formula & symmetry & case & functional & peak τ-scaled power factor σS²/τ at room temperature [×10¹⁰ W/(m K² s)] & peak τ-scaled power factor σS²/τ at 600 K [×10¹⁰ W/(m K² s)] & peak τ-scaled power factor σS²/τ at 900 K [×10¹⁰ W/(m K² s)] \\
\hline
silver hexafluorogermanate & P2₁/c & electron transport & r2SCAN + spin-orbit coupling & 2.9 & 8.2 & 15 \\